DFT results

rocksalt ytterbium(II) sulfide [Fm-3m], (110) facet, terminated by a half layer of YbS over YbS by r²SCAN → isotropic part of the surface stress tensor (positive for tension) 0.4 N/m
Heusler Ni2MnSb [Fm-3m], (110) surface, ending in Ni2MnSb over Ni2MnSb by r²SCAN → isotropic part of the surface stress tensor (positive for tension) 2.8 N/m
NdP5 [P21/m], (010) facet, terminated by a half layer of NdP over P by r²SCAN (remark: 4f levels left out) → isotropic part of the surface stress tensor (positive for tension) 0.9 N/m
Ca3Zn [Cmcm], (100) surface, ending in Ca3Zn over Ca3Zn by r²SCAN → isotropic part of the surface stress tensor (positive for tension) 0.6 N/m
Pd2SrSi2 [I4/mmm], (101) facet, terminated by a half layer of Sr over Pd by r²SCAN → isotropic part of the surface stress tensor (positive for tension) 1.2 N/m
As4Se2S3 [C2/c], (11-1) facet, terminated by Se over As by r2SCAN+rVV10 → isotropic part of the surface stress tensor (positive for tension) 0.0 N/m
BaMg2Pt2 [I4/mmm], (101) surface, ending in half a plane of Ba over Mg by r²SCAN → isotropic part of the surface stress tensor (positive for tension) 0.9 N/m
AlAg2Sc [Fm-3m], (110) facet, terminated by AlAg2Sc over AlAg2Sc by r²SCAN → isotropic part of the surface stress tensor (positive for tension) 1.8 N/m